DFT results

InPO4 (space group P6222, #180) by WC → frequency of the lowest Γ-point optical mode (negative values denote imaginary frequencies) -120.9 cm-1
InSeBr (space group P63mc, #186) by PBEsol+D3 → frequency of the lowest Γ-point optical mode (negative values denote imaginary frequencies) 28.57 cm-1
Cu3FeHf4 (space group P4/mmm, #123) by SevenNet-0 (machine-learned potential) → frequency of the lowest Γ-point optical mode (negative values denote imaginary frequencies) 40.70 cm-1
PtPd5Co6Fe4 (space group P-1, #2) by SevenNet-l3i5 (machine-learned potential) → frequency of the lowest Γ-point optical mode (negative values denote imaginary frequencies) -36.40 cm-1
Rb3AsS4 (space group I-43m) by r²SCAN+D3(BJ)-ATM → frequency of the lowest Γ-point optical mode (negative values denote imaginary frequencies) 48.59 cm-1, relative permittivity εr (electronic contribution, averaged over directions) 3.460, static refractive index n(0) averaged over directions 1.860, extraordinary minus ordinary refractive index 0.000
Bi2FeRhO8 (space group Cmmm, #65) by SevenNet-l3i5 (machine-learned potential) → frequency of the lowest Γ-point optical mode (negative values denote imaginary frequencies) 49.09 cm-1
CsInZnSe2 (space group Cmme) by MACE-MPA-0 (machine-learned potential) → frequency of the lowest Γ-point optical mode (negative values denote imaginary frequencies) -40.61 cm-1
Bi2VZr3Ta3 (space group P-62m, #189) by PET-OMat-S (machine-learned potential) → frequency of the lowest Γ-point optical mode (negative values denote imaginary frequencies) 52.51 cm-1